Computed values

formula, case, theory, remark, forward barrier [eV]
"three-coordinated Si defect (2 × Si, 1 × O neighbors) near the interface of Si(001) with a SiO2/HfO2 stack, SiO2 next to the Si", "0.5 Å into the Si from interface 4, the lower (001) face of Si against SiO2, total charge 0, reaction: Si-H + NH3 → Si-NH2 + H2", r2SCAN meta-GGA, one path at one site in one model; not checked against measurements, 2.70